N at the Σ17 (410)[001] symmetric tilt grain boundary in fcc Cu, most stable interstitial site, one solute atom per 0.79 nm²; r2SCAN (remark: this method missed its lab check); segregation energy from interstitial solution in bulk copper (negative when the solute is bound): -1.07 eV